Calculated properties

According to PET-OMat-S+D3(BJ) (machine-learned potential), ordered Hg0.25Zn0.75S0.75Se0.25 in P3m1, #156 has a shear modulus (Hill average) of 26.60 GPa, a Young's modulus (Hill average) of 70.31 GPa, an elastic constant C11 of 98.82 GPa, an elastic constant C12 of 49.79 GPa, an elastic constant C13 of 42.43 GPa and an elastic constant C33 of 126.5 GPa.
According to GW (G0W0 from PBE), Zn3S2Se in P3m1 has a theoretical band gap of 2.41 eV.